Computed values

Au2Ba4O7 (space group No. 14) | phonons at Γ and the response to a field (r²SCAN+U) | effective polar optical phonon energy 25 meV